Computed values

* YLuPdZnO6 (R3): GGA-PBEsol atomic volume 11.6 Å3/atom